Simulation summary

wurtzite gallium nitride, pair made of Li incorporated on the Ga sublattice and Mg incorporated on the Ga sublattice, energetically preferred configuration in each charge state by DD-r2SCAN (remark: not checked against measurements) → lowest principal value of the elastic dipole (positive if it expands the crystal) (charge -1, Fermi level at the valence band top) 5.8 eV, middle principal value of the elastic dipole (positive if it expands the crystal) (charge -1, Fermi level at the valence band top) 8.6 eV, highest principal value of the elastic dipole (positive if it expands the crystal) (charge -1, Fermi level at the valence band top) 10.1 eV
rutile tin dioxide (P4₂/mnm, No. 136), pair made of Al incorporated on the Sn sublattice and Nb incorporated on the Sn sublattice, energetically preferred configuration in each charge state by HSE (remark: not checked against measurements) → lowest principal value of the elastic dipole (positive if it expands the crystal) (charge 0) -18.5 eV, middle principal value of the elastic dipole (positive if it expands the crystal) (charge 0) -14.0 eV, highest principal value of the elastic dipole (positive if it expands the crystal) (charge 0) -9.2 eV
HfO₂ (hafnia) (Pca2₁, No. 29), pair made of Sr incorporated on the Hf sublattice and an O monovacancy, energetically preferred configuration in each charge state by DD-r2SCAN (remark: not checked against measurements) → lowest principal value of the elastic dipole (positive if it expands the crystal) (charge 0) 9.6 eV, middle principal value of the elastic dipole (positive if it expands the crystal) (charge 0) 12.1 eV, highest principal value of the elastic dipole (positive if it expands the crystal) (charge 0) 16.5 eV
4H-SiC (P63mc), As on Si's site next to Cl on C's site, in its lowest form at each charge by r²SCAN (remark: not checked against measurements) → lowest principal value of the elastic dipole (positive if it expands the crystal) (charge +2, Fermi level at the valence band top) 14.9 eV, middle principal value of the elastic dipole (positive if it expands the crystal) (charge +2, Fermi level at the valence band top) 23.6 eV, highest principal value of the elastic dipole (positive if it expands the crystal) (charge +2, Fermi level at the valence band top) 26.8 eV
monoclinic zirconium dioxide (P2₁/c, No. 14), pair made of C incorporated on the O sublattice and Ga incorporated on the Zr sublattice, energetically preferred configuration in each charge state by HSE (remark: not checked against measurements) → lowest principal value of the elastic dipole (positive if it expands the crystal) (charge +1, Fermi level at the valence band top) -5.6 eV, middle principal value of the elastic dipole (positive if it expands the crystal) (charge +1, Fermi level at the valence band top) -0.3 eV, highest principal value of the elastic dipole (positive if it expands the crystal) (charge +1, Fermi level at the valence band top) 10.9 eV
rhombohedral LaAlO3 (R-3c), vanadium (V, which isn't a vacancy) on Al's site, in its lowest form at each charge by r²SCAN (remark: rough, as the host's stress is far from linear; the supercell may bias an open shell's anisotropy; not checked against measurements) → lowest principal value of the elastic dipole (positive if it expands the crystal) (charge +1, Fermi level at the valence band top) 3.2 eV, middle principal value of the elastic dipole (positive if it expands the crystal) (charge +1, Fermi level at the valence band top) 4.6 eV, highest principal value of the elastic dipole (positive if it expands the crystal) (charge +1, Fermi level at the valence band top) 5.7 eV
zinc-blende gallium arsenide, pair made of Si incorporated on the Ga sublattice and a Ga monovacancy, energetically preferred configuration in each charge state by HSE → lowest principal value of the elastic dipole (positive if it expands the crystal) (charge -2, Fermi level at the valence band top) -9.3 eV, middle principal value of the elastic dipole (positive if it expands the crystal) (charge -2, Fermi level at the valence band top) -8.9 eV, highest principal value of the elastic dipole (positive if it expands the crystal) (charge -2, Fermi level at the valence band top) -7.7 eV
ordered Hf₀.₅Zr₀.₅O₂ (Pc, No. 7), pair made of Ta incorporated on the Hf sublattice and a native O interstitial, alloy with ordered site occupancies, energetically preferred defect structure taken separately for each charge by r²SCAN (remark: the supercell may bias an open shell's anisotropy; not checked against measurements) → lowest principal value of the elastic dipole (positive if it expands the crystal) (charge -2, Fermi level at the valence band top) 1.0 eV, middle principal value of the elastic dipole (positive if it expands the crystal) (charge -2, Fermi level at the valence band top) 5.4 eV, highest principal value of the elastic dipole (positive if it expands the crystal) (charge -2, Fermi level at the valence band top) 18.2 eV
2H-aluminum nitride, pair made of Ca incorporated on the Al sublattice and S incorporated on the N sublattice, energetically preferred configuration in each charge state by r²SCAN (remark: not checked against measurements) → lowest principal value of the elastic dipole (positive if it expands the crystal) (charge 0) 24.5 eV, middle principal value of the elastic dipole (positive if it expands the crystal) (charge 0) 35.8 eV, highest principal value of the elastic dipole (positive if it expands the crystal) (charge 0) 35.8 eV
beta-gallium(III) oxide, pair made of Ca incorporated on the Ga sublattice and an O monovacancy, energetically preferred configuration in each charge state by r²SCAN (remark: the supercell may bias an open shell's anisotropy; not checked against measurements) → lowest principal value of the elastic dipole (positive if it expands the crystal) (charge +2, Fermi level at the valence band top) 1.6 eV, middle principal value of the elastic dipole (positive if it expands the crystal) (charge +2, Fermi level at the valence band top) 6.2 eV, highest principal value of the elastic dipole (positive if it expands the crystal) (charge +2, Fermi level at the valence band top) 10.0 eV
alpha-aluminum oxide, pair made of Y incorporated on the Al sublattice and H at an interstitial site, energetically preferred configuration in each charge state by HSE (remark: not checked against measurements) → lowest principal value of the elastic dipole (positive if it expands the crystal) (charge -1, Fermi level at the valence band top) 16.3 eV, middle principal value of the elastic dipole (positive if it expands the crystal) (charge -1, Fermi level at the valence band top) 36.5 eV, highest principal value of the elastic dipole (positive if it expands the crystal) (charge -1, Fermi level at the valence band top) 36.5 eV
diamond-cubic Ge (Fd-3m), Bi on Ge's site next to interstitial H, in its lowest form at each charge by HSE → lowest principal value of the elastic dipole (positive if it expands the crystal) (charge 0) 7.5 eV, middle principal value of the elastic dipole (positive if it expands the crystal) (charge 0) 7.5 eV, highest principal value of the elastic dipole (positive if it expands the crystal) (charge 0) 10.2 eV